Calculations on the etch step (*O)SiF3 + PF5(g) → *OPF4 + SiF4(g) (PF5 breaking the last Si-O back bond; once the site has reacted with 2 HF) on amorphous SiO<sub>2</sub> slab terminated with OH at an areal density of 4.1 nm⁻² (at the Si that starts bonded to F at 1.56, F at 1.57, F at 1.57 and O at 1.60 Å, whose 1.60 Å bond breaks, 1.45 nm² cell) with transition-state theory on RPBE//r2SCAN+rVV10 (remark: r2SCAN+rVV10 missed its lab check on barriers; one patch of a glass that a learned potential made; one site of one small amorphous model; the surface is metastable, as it has a lower form) yield a log10 of the forward rate per vacant site (s⁻¹) from the gas at a reactant partial pressure of 1 Torr and 25 °C of -37.4, a log10 of the forward rate per vacant site (s⁻¹) from the gas at a reactant partial pressure of 1 Torr and 250 °C of -21.6 and a log10 of the forward rate per vacant site (s⁻¹) from the gas at a reactant partial pressure of 1 Torr and 600 °C of -13.0. With transition-state theory on HSE06-D3(BJ)//r2SCAN+rVV10, we obtain for the etch step (*N)2(*NH)Si(OH) + HCl(g) → (*N)2(*NH)SiCl + H2O(g) (HCl replacing OH) on β-Si<sub>3</sub>N<sub>4</sub>(0001) with OH and NH coverages of 6.0 and 6.0 nm⁻² (1.50 nm² cell) (remark: r2SCAN+rVV10 missed its lab check on barriers; a lower path may exist; the surface is metastable, as it has a lower form) a log10 of the forward rate per vacant site (s⁻¹) from the gas at a reactant partial pressure of 1 Torr and 25 °C of -25.3, a log10 of the forward rate per vacant site (s⁻¹) from the gas at a reactant partial pressure of 1 Torr and 250 °C of -13.4, a log10 of the forward rate per vacant site (s⁻¹) from the gas at a reactant partial pressure of 1 Torr and 600 °C of -7.0, a log10 of the elementary-step rate constant in s⁻¹ from the adsorbed state at T = 25 °C of -20.8, a log10 of the elementary-step rate constant in s⁻¹ from the adsorbed state at T = 250 °C of -6.6 and a log10 of the elementary-step rate constant in s⁻¹ from the adsorbed state at T = 600 °C of 1.0.